Simulation summary

compound; space group; system; method; remark; result
Al3Nb; I4/mmm; Cu substitutional on Al, Al site, Wyckoff position 4d, Al3Ti-type (D0_22); DFT-r2SCAN; not checked against measurements; "relative formation energy of Cu (most stable site = 0) under extreme Al-rich conditions, at which a native defect forms at no energy cost 1.25 eV; relative formation energy of Cu (most stable site = 0) under extreme Nb-rich conditions, at which a native defect forms at no energy cost 0.00 eV; defect formation energy relative to the lowest-energy Cu site, with chemical potentials halfway between their extremes 0.00 eV"
RhSi; Pnma; Cu substitutional on Si; RPBE; not checked against measurements; "relative formation energy of Cu (most stable site = 0) under extreme Rh-rich conditions, at which a native defect forms at no energy cost 0.00 eV; relative formation energy of Cu (most stable site = 0) under extreme Si-rich conditions, at which a native defect forms at no energy cost 3.35 eV; defect formation energy relative to the lowest-energy Cu site, with chemical potentials halfway between their extremes 0.52 eV"